Calculated properties

According to harmonic transition-state theory on optB88-vdW//rev-vdW-DF2, SiH2Cl2_ads → SiH2Cl_ads + Cl_ads on silicon-terminated Mo3Si(110) (remark: the same calculation in rev-vdW-DF2 missed its lab check on barriers) has a log10 of the forward rate constant in s⁻¹ (200 °C) of 9.1, a log10 of the forward rate constant in s⁻¹ (300 °C) of 9.7, a log10 of the forward rate constant in s⁻¹ (400 °C) of 10.1, a log10 of the backward rate constant in s⁻¹ (300 °C, per site at unit coverages) of 9.7 and a log10 of the reaction probability per collision from the gas (300 °C) of 0.0.
According to rev-vdW-DF2//r2SCAN+rVV10, the etch step (*O)3Si(OH) + HF(g) → (*O)3SiF + H2O(g) (HF replacing OH, with a neighbouring group of the surface as the proton's relay) on α-quartz SiO2(10-10) with 7.6 vicinal silanols per nm² (1.31 nm² cell) (remark: not checked against measurements) has an adsorption energy before reaction (negative if bound) of -0.63 eV, a reaction energy (from the separated reactants to the separated products) of 0.05 eV, a reaction energy (from the separated reactants to the adsorbed products, before desorption) of -0.28 eV and a desorption energy of the gaseous product of 0.33 eV.
According to one-shot HSE06 on r2SCAN+rVV10 orbitals and geometries, a freestanding (001)-oriented Hf0.5Zr0.5O2 thin film 6 cation layers thick, cut from the ferroelectric orthorhombic Pca2_1 phase (polar axis c, Hf and Zr in alternate planes, at -3% biaxial strain, with 1 × (OH⁻ added on the positive face and H⁺ added on the negative face) per 25 Å² cell) (remark: not checked against measurements; rough, as the bare film leaves this phase) has an energy change from the bare film (per pair of charges put on the faces, taking up H2O, negative if favorable) of -0.268 eV.
According to RPBE ΔSCF on r2SCAN+rVV10 geometries, a surface Ru atom (bonded to 6 Al and 4 Ru, and to N of the adsorbate; 0.2 Å above the adsorbate-free surface's top heavy atom) beside intact adsorbed N2 on bare (110) face of RuAl (coverage 1.00 per nm²) (remark: its lab check passed, but had no case like this; its calibration, in a metal, may not carry over) has a core-level Ru 3d5/2 binding energy (from the Fermi level, calibrated to one measured line) of 279.12 eV.